Al2Te2Se in #9, zinc at the aluminum position (Zn(Al)) by r²SCAN+rVV10, against HSE06's band edges -> zinc acceptor ionization energy 0.51 eV, energy separation between the deepest defect level and the nearest band edge 0.51 eV